Calculated properties

Task: estimate the HLE17 result for InGa2AlSb4 (space group P-42m).
Answer: calculated gap between filled and empty levels 0.097 eV

Q: What does PBEsol+U give for substitutional O on the C site (O_C) in AlTi₂C MAX phase (substitution level 1/8)?
A: The density of states within about 0.4 eV of the Fermi level is 0.396 states/eV per atom.

Q: What does DD-r2SCANH give for substitutional Sb on the Al site (Sb_Al) in B1 AlN (substitution level 1/27)?
A: The calculated widest gap near the Fermi level is 4.142 eV and the calculated gap between filled and empty levels is 4.142 eV.
When undoped AlN (hexagonal) is measured, the band gap is 6.2 eV (300 K, direct).

Q: What does r2SCAN give for the (010) surface of Ga2O3 (space group Pbcn) (10.0 Å film)?
A: The electron affinity is 5.34 eV.
Experiment gives Ga2O3 (C2/m) an electron affinity of 4 eV.

Q: What does HISS give for the (110) surface of FeCoAl2 (space group Fm-3m) (6.0 Å film)?
A: The net magnetic moment is 0.90 μB per atom.

Q: What does r2SCAN give for the (101) surface plane of Al₂TeSe₄ (space group I4/m, no. 87) (9.7 Å slab)?
A: The electron affinity is 4.24 eV.

Q: What does PET-OMat-S (machine-learned potential) give for a neutral H vacancy in HC2N3 (space group Cmc21) (48-atom cell, from the pure elements)?
A: The formation energy is 1.82 eV.

Q: What does vdW-DF-cx give for Sn₄NiPd (space group P4/mmm, no. 123)?
A: The density of states within about 0.4 eV of the Fermi level is 0.416 states/eV per atom.

Task: estimate the r2SCAN+SOC result for the (101) surface plane of GaPt₃ (space group I4/mcm, no. 140) (11.2 Å slab).
Answer: work function 5.15 eV

Q: What does WC give for the (101) surface plane of In₄CuAu (space group P4/mmm, no. 123) (3.7 Å slab)?
A: The work function is 3.90 eV.

Q: What does BEEF-vdW give for substitutional Pd on the Pt site (Pd_Pt) in L1₂-ordered AgPt₃ (substitution level 1/24)?
A: The density of states within about 0.4 eV of the Fermi level is 0.876 states/eV per atom.

Q: What does HSE06 give for a neutral Sn interstitial (Snᵢ) in SnPd₂Sr₅ (space group Fmmm, no. 69) (32-atom supercell, referenced to the pure elements) (remark: doubtful: it includes the strain energy of another functional's geometry)?
A: The formation energy is -0.44 eV.